Calculated properties

When Sn(NMe2)4 adsorbed on bare monoclinic HfO2(-111) (molecular adsorption, coverage 0.76 nm⁻²) is calculated with ωB97M-V//r2SCAN+rVV10 (remark: not checked against measurements), the adsorption energy (negative if bound) is -3.61 eV. We ran HSE06 on r2SCAN geometries on an O atom (bonded to 2 In and 2 Ga at 1.94 to 2.41 Å) in In-Ga-O in the amorphous phase (In:Ga at. ratio 1:5) (quenched, defect-free, sample ID 1) (remark: such values missed their lab check; a learned potential made the glass) and found that its quadrupole coupling C_Q of ¹⁷O is -1.64 MHz. We ran r2SCAN meta-GGA on silicon dangling bond with two Si neighbors and one O neighbor, near the interface of a HfO<sub>2</sub>/SiO<sub>2</sub> bilayer on Si(001) (0.6 Å into the Si from interface 1, the upper (001) face of Si against SiO2, total charge 0, reaction: Si• + H2S → Si-SH + H) (remark: one path at one site in one model; the released atom ends up bonded, not free; more than one step, with one saddle converged; only H's modes are counted, with one too many at the saddle; not checked against measurements) and found that its zero-point correction to the forward barrier (with hydrogen) is 0.038 eV, its zero-point correction to the forward barrier (with deuterium) is 0.027 eV, its zero-point correction to the reverse barrier (with hydrogen) is 0.027 eV, its zero-point correction to the reverse barrier (with deuterium) is 0.019 eV, its zero-point correction to the reaction energy (with hydrogen) is 0.011 eV and its zero-point correction to the reaction energy (with deuterium) is 0.008 eV. We ran scalar-relativistic PBE0 on an isolated pair of neutral N and P atoms (lowest electronic state found, relative to the separate atoms) (remark: not checked against measurements) and found that its interaction energy (0.1 Å apart) is 7976.2 eV, its interaction energy (0.125 Å apart) is 5606.2 eV, its interaction energy (0.15 Å apart) is 4150.1 eV, its interaction energy (0.2 Å apart) is 2514.2 eV, its interaction energy (0.25 Å apart) is 1630.3 eV and its interaction energy (0.3 Å apart) is 1092.2 eV. We ran LAK on r2SCAN geometries on an O atom (bonded to 1 In and 2 Ga; 3.34 Å from the defect) at interstitial H (charge -1; as a hydroxyl; nearest metals Ga at 2.3 Å, In at 2.5 Å, In at 2.8 Å, In at 3.1 Å and In at 3.4 Å) in In-Ga-O in the amorphous phase (In:Ga at. ratio 1:1) (remark: such values missed their lab check; a learned potential made the glass; metals trap two of the electrons, and in HSE06 such forms are almost never as stable as charge +1; includes a lasting rearrangement of the glass) and found that its quadrupole coupling C_Q of ¹⁷O is 5.48 MHz. We ran ωB97M-V//r2SCAN+rVV10 with a CCSD(T) cluster correction on the reaction SiCl2(g) + Cl* → SiCl3* (insertion in a surface bond) at a surface Ge atom next to Ge on Cl-terminated Si(001)-(2×1) (slab model with a 2.36 nm² lateral cell) (remark: not checked against measurements) and found that its adsorption energy before reaction (negative if bound) is -0.31 eV and its reaction energy (from the separated reactants to the product) is -2.04 eV. We ran HSE06+rVV10 on r2SCAN+rVV10 geometries on Pd single atom on defective free-standing 1H-MoTe<sub>2</sub> monolayer with one missing Mo atom (remark: not checked against measurements; a trap on the path costs more to leave; leaving the opening costs more) and found that its barrier to pass through the sheet from where it lands is 0.34 eV. We ran RPA@PBEsol//r2SCAN+rVV10 on AlMe3 adsorbed on bare GaN(10-10) (coverage 1.01 per nm², intact) (remark: not checked against measurements; partly dissociated, with a bond stretched by over 18%; counts from the monomer, though the vapour can be largely dimers; at best metastable, as a reacted form is lower in r2SCAN+rVV10) and found that its adsorption energy (negative if bound) is -2.10 eV.